[r2SCAN+rVV10] hydroxylated β-Ga2O3(010) surface (5.8 terminal OH nm⁻², 5.8 bridging OH nm⁻²), reaction O-In(acac)2* + H2O → O-In(OH)(acac)* + Hacac (co-reactant's ligand exchange; following O-H* + In(acac)3 → O-In(acac)2* + Hacac; the grafted In is bonded to one O and two OH of the surface), cell cross-section 1.37 nm² parallel to the surface (remark: the reference surface relaxed to a lower form): length of the new In-O bond in the product = 2.25 Å, length of the new H-O bond in the product = 1.00 Å
[r2SCAN+rVV10] β-Si3N4(0001) with 6.0 OH and 6.0 NH per nm², reaction O-H* + InMe3 → O-InMe2* + CH4 (first ligand exchange), 1.50 nm² cell: length of the new In-O bond in the product = 2.08 Å